Q: What does r2SCAN give for the (112) surface of ScTaB4 (Immm)?
A: The surface energy is 2.88 J/m2.

Q: What does r2SCAN give for intermetallic ScTa$_{3}$ (C2/m)?
A: The volume is 19.8 Å³/atom.